First-principles data

When the reaction Hf(NH2)* + F* + NH3(g) → Hf(NH2)2* + HF(g) at a top Hf atom (originally bonded to already come out onto the surface, 6.3 Å from its site, and has 6 F) on F-covered monoclinic HfO$_{2}$($\bar{1}$11), 18.3 F atoms/nm² (restructured surface, 1.31 nm² supercell) is calculated with HSE06-D3(BJ)//r2SCAN+rVV10 (remark: not checked against measurements; the surface has many rebuilt forms, and lower ones may exist; the surface is metastable, as it has a lower form), the ΔE of ligand uptake is 0.71 eV.
When carbon [No. 227] (under uniaxial strain perpendicular to (111), in-plane lattice parameters fixed) is calculated with r²SCAN, the energy relative to the unstrained structure at 13.5% tensile strain is 271.4 meV atom⁻¹, the energy relative to the unstrained structure at 14.2% tensile strain is 293.7 meV atom⁻¹ and the energy relative to the unstrained structure at 15% tensile strain is 315.0 meV atom⁻¹.
When the reaction ScCl* + H* → Sc* + HCl* on Al/Sc-terminated Al$_{3}$Sc(111) is calculated with harmonic transition-state theory on r2SCAN+rVV10//rev-vdW-DF2 (remark: the same calculation in rev-vdW-DF2 missed its lab check on barriers; no saddle, and the path may rise further), the log10(k$_{f}$/s⁻¹) at 200 °C, per site at unit coverages is -19.0, the log10(k$_{f}$/s⁻¹) at 300 °C, per site at unit coverages is -13.1, the log10(k$_{f}$/s⁻¹) at 400 °C, per site at unit coverages is -9.0 and the log10 of the reverse reaction rate per site in s⁻¹ at unit coverages and 300 °C is 11.5.
We ran HSE06 ΔSCF on r2SCAN+rVV10 geometries on a surface Si atom (bonded to 3 Si, and to Cl of the adsorbate; 1.2 Å below the adsorbate-free surface's top heavy atom) beside reacted HfCl4 (split into Cl3Hf (on Si) and Cl (on Si)) on bare Si(111), with adatoms and rest atoms (2×2) (surface concentration Γ = 0.65 nm⁻²) (remark: its lab check passed, but had no case like this; the real surface's full reconstruction is left out; other products may be lower) and found that its silicon 2p3/2 ionisation energy referred to the adsorbate-free surface's vacuum level after calibration against a single measured line is 105.05 eV and its binding energy offset of the silicon 2p3/2 photoemission peak from the substrate's own peak is 0.95 eV.
When the gas-phase reaction Hf(CH3O)3Cp + B(OH)(OSiH3)2 → Hf(OB(OSiH3)2)(CH3O)3 + CpH (second reactant: a molecular model of boron's hydroxyl; surface modeled: silica) is calculated with transition-state theory with Eckart tunneling on PW6B95-D3(BJ)//ωB97X-D3(BJ) (remark: not checked against measurements; another of the model's groups binds in the highest saddle, which may lie too low; part of the path wasn't followed, so the barrier may be higher), the log₁₀ of the rate coefficient in cm³ molecule⁻¹ s⁻¹ at 100 °C in the high-pressure limit is -23.6, the log₁₀ of the rate coefficient in cm³ molecule⁻¹ s⁻¹ at 200 °C in the high-pressure limit is -22.3, the log₁₀ of the rate coefficient in cm³ molecule⁻¹ s⁻¹ at 300 °C in the high-pressure limit is -21.3 and the log₁₀ of the rate coefficient in cm³ molecule⁻¹ s⁻¹ at 400 °C in the high-pressure limit is -20.6.
We ran LAK on r2SCAN geometries on a Ga atom (neighbours O at 1.81, 1.87, 1.97 and 2.17 Å; nearest metal Ga at 2.98 Å; 1.86 Å from the defect) at an O vacancy (charge +1; the missing O was bonded to 3 Ga; nearest metals Ga at 1.7 Å, Ga at 1.9 Å, Ga at 2.5 Å, Ga at 3.0 Å and Ga at 3.5 Å) in a-Ga$_{2}$O$_{3}$ (remark: a learned potential made the glass; this form is never the stable one in HSE06) and found that its integrated s spin density within the atom's PAW sphere is 0.032 electrons, its atomic p spin population (PAW sphere) is 0.057 electrons and its d spin density integrated over the atom's PAW sphere is 0.013 electrons.
When an O atom (bonded to 1 In, 1 Ga and 2 Zn at 1.98 to 2.23 Å) in non-crystalline InGaZnO$_{4}$ formed by cooling at 3 kelvin per picosecond (melt-quench model no. 1, without defects) is calculated with LAK on r2SCAN geometries (remark: such values missed their lab check; a learned potential made the glass), the C_Q(¹⁷O) is -2.20 MHz.
We ran one-shot HSE06 on r2SCAN+rVV10 orbitals and geometries on a polar o-phase (Pca21) Hf$_{0.5}$Zr$_{0.5}$O$_{2}$ (110) film with 8 layers of metal ions and vacuum on both sides (c-axis polarization, alternating hafnium and zirconium planes, H$_{2}$O uptake of 3 per 37 Å² per side) (remark: not checked against measurements; sensitive to the arrangement of H; the k-mesh can miss a band edge) and found that its bulk-referenced electron affinity (average of the two surfaces) is 0.78 eV.
When F-covered Al(100) at a coverage of 3.1 F atoms/nm², starting from the clean surface (simulation cell with a 1.27 nm² cross-section parallel to the surface) is calculated with r2SCAN+rVV10 (remark: a rebuilt layer, which a real surface needn't reach; from a provisional projection), the avg. F-Al ICOHP (added F bonded to 2 Al, ≥1 of them over 0.6 Å above it) is -4.65 eV and the average F-Al bond order (ICOBI) for added F bonded to 2 Al (at least one of them more than 0.6 Å above the F) is 0.37.
When the reaction Si-N + H2O → Si-OH + H-N of one molecule with one Si-N bond in hydrogenated amorphous SiCN with 21 atomic percent hydrogen (simulated as Si$_{46}$N$_{32}$C$_{26}$H$_{28}$) (final state of the reaction at one typical site: 1.79 Å bond, attacked Si with 4 N neighbors, leaving N with 3 Si neighbors, angles to the bond 115° and 124°) is calculated with r2SCAN+rVV10 (remark: the glass is a bond-switching model), the atoms-in-molecules (AIM) charge on the Si undergoing attack is 3.03 e, the partial charge (Bader) on the leaving N is -2.11 e, the Bader effective charge of the O atom originating from the molecule is -1.46 e and the net atomic charge of the transferred H from Bader analysis is 0.54 e.
When gaseous CoH(CH2CHCH2)Cl(CO)2 is calculated with ωB97X-D3(BJ) (remark: a species has a lower, rearranged form), the dipole moment is 4.88 D.
We ran r2SCAN-D4//ωB97X-D3(BJ) on dissociative electron attachment to gas-phase Mo(CO)5(N2) producing Mo(CO)5⁻ and N2 (remark: not checked against measurements) and found that its thermodynamic energy threshold E$_{thr}$ at 0 K is -1.22 eV.
When dicarbonyl(cyclopentadienyl)(ethyl)ruthenium adsorbed on a full inhibitor layer of bis(dimethylamino)dimethylsilane (bound by SiMe2(NMe2)2 → SiC6H17N2* + ½ H2; 1.9 per nm²), less one molecule per cell, on bare Ru(0001) (1.57 nm² cell, gas at 10 Pa) is calculated with transition-state theory on rev-vdW-DF2//r2SCAN+rVV10 (remark: not checked against measurements; with estimated vibrations), the lg θ$_{eq}$ for molecular adsorption at 250 °C, with no reactions considered is 0.0.
When an O atom (bonded to 1 In, 1 Ga and 1 Zn; 3.67 Å from the defect) at interstitial H (charge +1; as a hydroxyl; nearest metals In at 2.4 Å, In at 2.6 Å, Ga at 2.6 Å, Ga at 2.6 Å and Zn at 2.7 Å) in amorphous In-Ga-Zn oxide (In:Ga:Zn = 3:2:1) is calculated with HSE06 on r2SCAN geometries (remark: such values missed their lab check; a learned potential made the glass; the sign means little, as η is near 1), the C_Q(¹⁷O) is -5.20 MHz.
We ran GGA-PBEsol on a single Rh adatom on Rh(111) with a 3:1 Rh:Ni mixed surface layer (remark: not checked against measurements; functionals disagree on its spin; the added element's arrangement is assumed) and found that its lowest hopping diffusion barrier is 0.261 eV.
We ran r²SCAN on an In atom (neighbours O at 2.10, 2.11, 2.12, 2.14 and 2.36 Å; nearest metal Ga at 3.22 Å; 4.22 Å from the defect) at an O vacancy holding one H (charge 0; as H on metal; the missing O was bonded to 1 In, 1 Ga and 2 Zn; nearest metals In at 2.0 Å, In at 2.0 Å, Zn at 2.1 Å, Ga at 2.6 Å and Zn at 3.3 Å) in amorphous 1:1:2 indium-gallium-zinc oxide (remark: a learned potential made the glass; it may ionize in a larger cell; this form is never the stable one in HSE06) and found that its integrated s spin density within the atom's PAW sphere is 0.006 electrons, its atomic p spin population (PAW sphere) is 0.002 electrons and its d spin density integrated over the atom's PAW sphere is 0.000 electrons.
We ran r2SCAN ΔSCF on r2SCAN+rVV10 geometries on a surface O atom (bonded to 2 Zr, and to Hf of the adsorbate; 0.1 Å above the adsorbate-free surface's top heavy atom) beside intact adsorbed Hf(NEtMe)4 on clean monoclinic ZrO$_{2}$($\bar{1}$11) surface (surface concentration Γ = 0.75 nm⁻²) (remark: its lab check passed, but had no case like this) and found that its oxygen 1s ionisation energy referred to the adsorbate-free surface's vacuum level after calibration against a single measured line is 534.58 eV, its binding energy offset of the oxygen 1s photoemission peak from the substrate's own peak is -0.57 eV, its O 1s XPS shift due to initial-state effects, measured from the substrate's own peak is -0.60 eV and its final-state relaxation term in BE(O 1s) − BE(substrate O 1s) is 0.03 eV.
We ran HSE06 on r2SCAN+rVV10 geometries on t-phase ZrO$_{2}$ (P42/nmc) with 12.5% Dy (cation-site basis) and 3.12% compensating O vacancies (O-site basis) (no applied stress, one SQS realization with cell contents Zr$_{28}$Dy$_{4}$O$_{62}$) (remark: not checked against measurements; 4f levels left out) and found that its computed energy gap (counting any defect levels) is 5.56 eV.
When HCHO on CsCl-type RuSi(110) terminated by both Ru and Si is calculated with rev-vdW-DF2, the shortest C-Ru distance (adsorbate C, surface Ru) is 2.20 Å, the shortest C-Si distance (adsorbate C, surface Si) is 2.42 Å, the shortest O-Si distance (adsorbate O, surface Si) is 1.69 Å, the intramolecular C–H bond length of the adsorbed species is 1.10 Å and the intramolecular C–O bond length of the adsorbed species is 1.44 Å.
We ran GGA-PBEsol on a free-standing 0.52 nm thick (100) film of Co [Fm-3m] (3 atomic layers, 300 K, current along [001]) (remark: not checked against measurements) and found that its Sharvin conductance per unit width is 12.4 G₀/nm, its ballistic electrical conductance divided by cross-section area is 1.85 ×10¹⁵ S/m², its ballistic G/A as a fraction of the bulk value is 1.06, its σ/σ$_{bulk}$ (same constant τ) is 1.15 and its majority-spin fraction of the ballistic conductance is 31 %.
When $\mathrm{Ni_{Ga}}$ in gallium nitride (net magnetization 3 μB (q = 0), 2 μB (q = -1)) is calculated with DD-r2SCAN (remark: such barriers missed their lab check, and real ones can be far lower), the activation barrier for capture of an electron at charge 0, Marcus model is 0.78 eV, the classical activation energy for hole capture at charge -1, from the CC diagram is 0.79 eV and the hole capture barrier from Marcus theory (initial charge state -1) is 0.67 eV.
We ran HISS on a near-interface H_i at the GaN(0001)/Al$_{2}$O$_{3}$ interface (depth 2.5 Å in GaN from interface 1 between Ga-face (0001) GaN and Al$_{2}$O$_{3}$, coordinated by 1 N at q = +1, by 2 Ga at q = -1) (remark: one site in one model; shallow levels aren't counted; its depth differs with its charge) and found that its equilibrium charge state with E$_{F}$ = E$_{VBM}$ of GaN is 1 e and its q(E$_{F}$ = E$_{CBM}$), GaN is -1 e.
We ran CCSD(T)//ωB97X-D3(BJ) on the gas-phase dissociative ionization e⁻ + SnBr3I → SnBr3 + I⁺ + 2 e⁻ (remark: not checked against measurements) and found that its thermodynamic energy threshold E$_{thr}$ at 0 K is 12.61 eV.
When an atom of fluorine adsorbed on the AlN(10$\bar{1}$0) slab with a single OH bound to each uppermost Al and a single H bound to each uppermost N (at an adsorbate coverage of 1.08 per square nanometre) is calculated with ωB97M-V//r2SCAN+rVV10 (remark: not checked against measurements; the surface is metastable, as it has a lower form; a bond of the surface opens), the binding energy to the surface (negative if bound) is -1.83 eV and the adsorption energy using one-half the total energy of free F$_{2}$ as the zero is -1.02 eV.